{"compound": "p(2×2) asymmetric-dimer model of clean Si(100)", "system": "one impact of a neutral 15 eV Ar atom, incident along the normal, aimed at a point 0.1 Å from the highest Si atom, on a line that passes 0.10 Å from Si at the top and 1.82 Å from Si 1.4 Å below the top, slab at 0 K", "method": "RPBE on r²SCAN geometries", "remark": "not checked against measurements; one trajectory, not a mean; too near zero to tell its sign", "net energy change of the relaxed slab plus any departed species at rest, relative to the pristine slab and the free projectile [eV]": 0.74}